Simulation summary

| Crystal | System | Theory | Remark | Infrared intensity (per cell, summed over both in-plane directions) [km/mol] |
|---|---|---|---|---|
| α-cristobalite SiO2(101) with 4.9 single silanols per nm² | band of the Si-O stretch of OH bonded to Si (mixed with the motion of the slab's own bonds; the higher in wavenumber of 2 such; 2 modes per cell) at the reacting site before the step O-HfCl3* + glycol → O-HfCl2(OCH2CH2OH)* + HCl (earlier: HfCl4 binds at O-H and loses Cl as HCl), 1.6 nm² cell | DFT-PBEsol | not checked against measurements; rough, from few k-points | 130 |